First-principles data

[rSCAN] Cd1 Se2 Zn1 in R3m, #160, (112̄0)-oriented surface, film thickness 4.2 Å (remark: doubtful: it includes the strain energy of another functional's geometry): surface energy γ = 0.3 J m⁻²
[PET-OMat-S+D3(BJ) (machine-learned potential)] Br1 In2 P1 in Pmn2₁, #31, isolated sheet, 1 layer thick: energy of cleavage = 0.2 J m⁻²
[DFT-PBEsol] Ba1 I1 P1 Sr1 in R3m, #160, (112̄0)-oriented surface, film thickness 4.6 Å: average nearest-neighbour interatomic distance = 2.962 Å, distance between the top and bottom atomic planes of the slab = 2.635 Å, minimum interatomic distance = 2.815 Å
[DFT-r2SCAN] Bi1 In1 Ni2 in Pmn2₁, #31, (100)-oriented surface, film thickness 4.0 Å: N(E) within ~0.2 eV of E_F = 0.734 states/eV per atom